Simulation summary

Within HSE06, hydrogen interstitial close to the amorphous HfO2/amorphous InGa3Zn2O8 interface (0.2 Å into the amorphous InGa3Zn2O8 from interface 1, bonded to 1 O at charge +1, bonded to 1 Hf + 1 Zn at charge -1) (remark: one site in one model; a metastable level; this method missed its lab check) is found to have a transition level above valence band of amorphous InGa3Zn2O8 (0/-1) of 2.20 eV, a transition level below conduction band of amorphous InGa3Zn2O8 (0/-1) of 0.66 eV, a transition level above valence band of amorphous HfO2 (0/-1) of 1.65 eV and a transition level below conduction band of amorphous HfO2 (0/-1) of 3.91 eV.
Within HSE06, an O vacancy with added N near the interface of amorphous Al2O3 on amorphous InGa3Zn2O8 (0.4 Å into the amorphous Al2O3 from interface 2) (remark: one site in one model; one charge is only metastable; includes a wider rearrangement of the stack; this method missed its lab check) is found to have a transition level above valence band of amorphous InGa3Zn2O8 (+1/0) of 3.54 eV.